Calculated properties

r2SCAN on r2SCAN+rVV10 geometries gives a surface O atom (bonded to H, and to S of the adsorbate; accepting an H bond from O, donating an H bond to O; 0.1 Å below the adsorbate-free surface's top heavy atom) beside reacted atomic S (turned into HOS (with OH from the slab, on Al)) on OH-terminated amorphous Al2O3 (7.2 OH nm⁻²) (coverage = 0.90/nm2) (remark: one small patch, and a learned potential made the glass; the surface is metastable, as it has a lower form; other products may be lower) a net Bader charge of the oxygen atom in the ground state of -1.19 e and an atoms-in-molecules (AIM) charge on O with the core vacancy present and its charge counted of -0.76 e.

DFT-r2SCAN gives a vacancy of O in monoclinic HfO2 in P21/c (charge +2, on the O site with 3 Hf at 2.04 to 2.14 Å) a net atomic charge from Bader analysis for one O atom 2.1 Å from the center of the defect of -1.37 e, an average Bader charge of 3 Hf atoms 2.3 Å from the defect center of 2.61 e, a net atomic charge from Bader analysis for one O atom 2.4 Å from the center of the defect of -1.31 e, a net atomic charge from Bader analysis for one O atom 2.5 Å from the center of the defect of -1.31 e, an average Bader charge of 3 O atoms 2.7 Å from the defect center of -1.31 e and an average Bader charge of 2 O atoms 2.9 Å from the defect center of -1.35 e.

r2SCAN on r2SCAN+rVV10 geometries gives a surface O atom (bonded to H and Si, and to Mg of the adsorbate; level with the adsorbate-free surface's top heavy atom) beside the adsorbed product of the step O-Mg(C5H5)* + NH3 → O-Mg(NH2)* + CpH (earlier: MgCp2 binds at O-H and loses Cp as CpH) on SiO2(101) (α-cristobalite, single SiOH: 4.9 nm⁻²) (coverage = 0.61/nm2) (remark: the product may have lower forms) a net Bader charge of the oxygen atom in the ground state of -1.46 e and an atoms-in-molecules (AIM) charge on O with the core vacancy present and its charge counted of -0.91 e.

r2SCAN on r2SCAN+rVV10 geometries predicts that an O atom (in C8H11O2Si; bonded to C and Si; one of 2 alike) of the adsorbed product of the step Si-H* + SiPh(OMe)3 → Si-SiPh(OMe)2* + MeOH on Si(100)-(2×1):H with H–Si–Si–H dimers (coverage = 0.85/nm2) (remark: the product may have lower forms) has a net Bader charge of the oxygen atom in the ground state of -1.40 e, an atoms-in-molecules (AIM) charge on O with the core vacancy present and its charge counted of -0.80 e and a gain in QTAIM electron population of the adsorbate due to the core hole (exaggerates the charge transfer) of 0.52.

r2SCAN on r2SCAN+rVV10 geometries predicts that a surface O atom (bonded to Ga and In, and to In of the adsorbate; 0.8 Å below the adsorbate-free surface's top heavy atom; one of 2 alike) beside reacted InEt3 (split into C4H10In (on O) and C2H5 (on In)) on InGaZnO4 (amorphous, bare surface) (coverage = 0.86/nm2) (remark: one small patch, and a learned potential made the glass; other products may be lower) has a net Bader charge of the oxygen atom in the ground state of -1.27 e, an atoms-in-molecules (AIM) charge on O with the core vacancy present and its charge counted of -0.78 e and an initial-state O 1s CLS range over like atoms (max − min) of 0.13 eV.

DFT-r2SCAN gives the aluminum-vacancy pair (Al_{Si}–V_{N}) in sinoite (Si2N2O) (charge state 0) a net atomic charge from Bader analysis for one O atom 3.0 Å from the center of the defect of -1.63 e, a net atomic charge from Bader analysis for one N atom 3.0 Å from the center of the defect of -2.29 e, a net atomic charge from Bader analysis for one O atom 3.2 Å from the center of the defect of -1.64 e, a net atomic charge from Bader analysis for one Si atom 3.4 Å from the center of the defect of 3.13 e, a net atomic charge from Bader analysis for one Si atom 3.5 Å from the center of the defect of 3.13 e and a net atomic charge from Bader analysis for one Si atom 3.7 Å from the center of the defect of 3.13 e.

r2SCAN on r2SCAN+rVV10 geometries predicts that a surface O atom (bonded to 3 In; 0.4 Å below the surface's top heavy atom; one of 3 alike) of bare bixbyite In2O3(111) has a net Bader charge of the oxygen atom in the ground state of -1.24 e and an atoms-in-molecules (AIM) charge on O with the core vacancy present and its charge counted of -0.79 e.

DFT-r2SCAN predicts that an O atom (bonded to 4 Hf at 2.03 to 2.54 Å; 0.2 Å from the defect's centre; 4.2 Å into the amorphous HfO2 from the electrode's outer plane) at an O vacancy (4.2 Å into the amorphous HfO2 from the electrode's outer plane) in a stack of TiN(001)/a-HfO2/TiN(001) (+5.2 O/nm²) (remark: one small model of the interface; the stack has a lower, rebuilt form; includes a wider rearrangement of the stack; atoms move off their sites; the defect has rebonded away from its first site) has a ground-state net Bader charge on the oxygen atom of -1.35 e and a number of extra electrons on the core-ionised atom in bands within approximately 1 eV of the Fermi level of 0.00.

DFT-r2SCAN gives the fluorine-vacancy pair (F_{O}–V_{O}) in monoclinic ZrO2 (defect charge -1, O sites with CN = 4 (host O–Zr 2.15–2.27 Å) and CN = 3 (host O–Zr 2.05–2.16 Å)) an O QTAIM charge (single atom, 3.9 Å from the defect centre, lower-valued of 2 site types there) of -1.38 e, a q_Bader(O) at 3.9 Å from the defect centre (mean of 2 atoms, higher-valued of 2 distinct sets there) of -1.31 e, a net atomic charge from Bader analysis for one O atom 4.3 Å from the center of the defect of -1.31 e, a net atomic charge from Bader analysis for one Zr atom 4.8 Å from the center of the defect of 2.64 e and a net atomic charge from Bader analysis for one Zr atom 5.2 Å from the center of the defect of 2.63 e.

r2SCAN on r2SCAN+rVV10 geometries predicts that an O atom (in C6H15O3Si; bonded to C and Si, and to Ir of the surface) of reacted Si(OEt)4 (split into C6H15O3Si (on Ir and O) and C2H5O (on Ir)) on Ir(111) surface with a 1/4 ML (2×2) oxygen overlayer in fcc hollow sites (coverage = 0.98/nm2) (remark: other products may be lower) has a net Bader charge of the oxygen atom in the ground state of -1.30 e, an atoms-in-molecules (AIM) charge on O with the core vacancy present and its charge counted of -0.80 e and a gain in QTAIM electron population of the adsorbate due to the core hole (exaggerates the charge transfer) of 0.48.

DFT-r2SCAN predicts that F on O's site next to In on Sn's site in rutile SnO2 in P42/mnm (charge 0, atom: O with 2 Sn at 2.02 to 2.04 Å and 1 In at 2.14 Å, 2.1 Å from the defect) has a net Bader charge on O in the ground state of -1.28 e and a Δq_Bader(O) relative to the pristine bulk of 0.01 e.

r2SCAN on r2SCAN+rVV10 geometries predicts that an O atom (bonded to C; one of 3 alike) of intact adsorbed Co(CO)3(NO) on clean Si-Co-Si trilayer-terminated CoSi2(111) (coverage = 0.91/nm2) (remark: at best metastable, as a reacted form is lower) has a net Bader charge of the oxygen atom in the ground state of -1.14 e, an atoms-in-molecules (AIM) charge on O with the core vacancy present and its charge counted of -0.72 e, a gain in QTAIM electron population of the adsorbate due to the core hole (exaggerates the charge transfer) of 0.75 and an initial-state O 1s CLS range over like atoms (max − min) of 0.07 eV.

DFT-r2SCAN gives the carbon-vacancy pair (C_{O}–V_{O}) in ordered Hf0.5Zr0.5O2 in Pc, No. 7 (polar orthorhombic phase, Hf and Zr in alternate (001) planes, charge -2, on the O site with 2 Hf at 2.13 to 2.25 Å and 2 Zr at 2.13 to 2.26 Å and the O site with 2 Hf at 2.12 to 2.24 Å and 2 Zr at 2.15 to 2.26 Å, atom: O with 1 Hf at 2.10 Å and 2 Zr at 2.12 Å, 2.9 Å from the defect) a net Bader charge on O in the ground state of -1.33 e and a Δq_Bader(O) relative to the pristine bulk of -0.01 e.

r2SCAN on r2SCAN+rVV10 geometries gives an O atom (bonded to C; one of 3 alike) of gaseous tricarbonyl(2,3-dimethylbutadiene)ruthenium (Ru(dmbd)(CO)3) (single molecule in vacuum) a net Bader charge of the oxygen atom in the ground state of -1.16 e and an atoms-in-molecules (AIM) charge on O with the core vacancy present and its charge counted of -0.68 e.

DFT-r2SCAN predicts that the O–vacancy complex in Mo in Im-3m, No. 229 (O adjacent to 5 Mo) has a Bader charge on O of -1.19 e and an O Bader volume of 9.5 Å^3.

DFT-r2SCAN predicts that an additional O atom in a-TaC (2.02, 2.09, 2.10 and 2.10 Å from four nearby tantalum atoms, at one cell's lowest-energy site) (remark: a most stable site has a host atom moved to another place, and a lower one may have been missed; a learned potential made the glass) has an O Bader charge of -1.30 e, an approximate partial molar volume of oxygen (per atom) of 6.2 Å^3 and a largest displacement of any host atom (here C) of 2.31 angstrom.

r2SCAN on r2SCAN+rVV10 geometries predicts that a surface O atom (bonded to H and Ti, and to Ti of the adsorbate; 0.4 Å above the adsorbate-free surface's top heavy atom) beside the adsorbed product of the step O-H* + TiCl4 → O-TiCl3* + HCl on hydroxylated anatase TiO2(001), with 4.7 terminal OH per nm² (coverage 0.78 per nm²) (remark: the real surface's full reconstruction is left out; the product may have lower forms) has a net Bader charge of the oxygen atom in the ground state of -1.25 e and an atoms-in-molecules (AIM) charge on O with the core vacancy present and its charge counted of -0.79 e.

r2SCAN on r2SCAN+rVV10 geometries gives an O atom (in ClMoO2; bonded to Mo) of the adsorbed product of the step MoO2Cl2 → MoO2Cl* + Cl* on Ru(0001)-p(2×2)-O (θ = 1/4, hcp sites) (coverage = 0.99/nm2) (remark: the product may have lower forms) a net Bader charge of the oxygen atom in the ground state of -0.79 e, an atoms-in-molecules (AIM) charge on O with the core vacancy present and its charge counted of -0.58 e and a gain in QTAIM electron population of the adsorbate due to the core hole (exaggerates the charge transfer) of 0.89.

DFT-r2SCAN gives the fluorine-vacancy pair (F_{O}–V_{O}) in wurtzite BeO in P63mc, No. 186 (charge state +1) a net atomic charge from Bader analysis for one O atom 3.3 Å from the center of the defect of -1.72 e, a net atomic charge from Bader analysis for one O atom 3.4 Å from the center of the defect of -1.74 e and an average Bader charge of 2 O atoms 3.8 Å from the defect center of -1.72 e.

r2SCAN on r2SCAN+rVV10 geometries gives an O atom (in C6H15O3Si; bonded to C and Si) of reacted Si(OEt)4 (split into C6H15O3Si (on Al and Ru) and C2H5O (on Al and Ru)) on bare RuAl (110) substrate (coverage = 1.00/nm2) (remark: other products may be lower) a net Bader charge of the oxygen atom in the ground state of -1.38 e.

DFT-r2SCAN gives the germanium-oxygen pair (Ge_{Ga}–O_{i}) in β-Ga2O3 in C2/m, No. 12 (charge +1, on the Ga site with 6 O at 1.94 to 2.08 Å and the O site with 3 Ga at 1.84 to 1.94 Å, atom: O with 1 O at 1.43 Å and 1 Ge at 1.85 Å, part of the defect) a net Bader charge on O in the ground state of -0.67 e.

DFT-r2SCAN gives an O atom (bonded to 3 Ti at 2.08 to 2.16 Å, 1 Al at 2.11 Å and 1 Hf at 2.15 Å; bonded to the added Al; 1.2 Å outside the electrode's outer plane that the polarization points towards) at Al on N's site (in the electrode's outer plane that the polarization points towards) in a stack of TiN(111)/o-Hf0.5Zr0.5O2/TiN(111) capacitor with 5.6 excess O atoms/nm² (remark: one small model of the interface; the oxide has a head-to-head domain wall; includes a wider rearrangement of the stack; atoms move off their sites) a ground-state net Bader charge on the oxygen atom of -1.50 e.

DFT-r2SCAN predicts that the nitrogen-oxygen pair (N_{i}–O_{i}) in 4H-SiC (4H polytype, charge +1, on the C site with 4 Si at 1.89 Å, atom: O with 1 C at 1.46 Å and 2 Si at 1.68 to 1.73 Å, part of the defect) has a net Bader charge on O in the ground state of -1.49 e.

r2SCAN on r2SCAN+rVV10 geometries gives an O atom (in ClMoO2; bonded to Mo, and to Rh of the surface; one of 2 alike) of the adsorbed product of the step MoO2Cl2 → MoO2Cl* + Cl* on Rh(111) (clean surface) (coverage = 1.01/nm2) (remark: the product may have lower forms) a net Bader charge of the oxygen atom in the ground state of -0.85 e, an atoms-in-molecules (AIM) charge on O with the core vacancy present and its charge counted of -0.62 e and a gain in QTAIM electron population of the adsorbate due to the core hole (exaggerates the charge transfer) of 0.84.